formula, system, method, remark, activation energy from the adsorbed state [eV], TS energy relative to separated reactants [eV]
"methylated amorphous SiO2 (a model of SiOCH), with 2.8 Si-CH3 and 1.4 OH per nm²", "reaction O-H* + Ru(chd)(CO)3 → O-Ru(CO)3(chd·H)* (Ru(chd)(CO)3 = tricarbonyl(1,3-cyclohexadiene)ruthenium), 1.45 nm² cell", HSE06-D3(BJ)//r2SCAN+rVV10, r2SCAN+rVV10 missed its lab check on barriers; one patch of a glass that a learned potential made; the slab may have a lower form, 1.33, 0.59